First-principles data

With HSE, we obtain for O-site N near the a-Al$_{2}$O$_{3}$/a-InGa$_{3}$Zn$_{2}$O$_{8}$ interface (6.3 Å into the a-InGa$_{3}$Zn$_{2}$O$_{8}$ from interface 1) (remark: one site in one model; one charge is only metastable; includes a wider rearrangement of the stack; an unsure charge correction; its depth differs with its charge; this method missed its lab check) a (+3/+2) charge transition level above the a-InGa$_{3}$Zn$_{2}$O$_{8}$ VBM of 4.25 eV.
Calculations on N on O's site near the interface of amorphous HfO2 on amorphous InGa3Zn2O8 (5.5 Å into the amorphous HfO2 from interface 1, at a site bonded to 4 Hf) with TASK (remark: one site in one model; a metastable level in HSE06; the same calculation in HSE06 missed its lab check) yield a (0/-1) charge transition level above the a-InGa$_{3}$Zn$_{2}$O$_{8}$ VBM of 1.70 eV.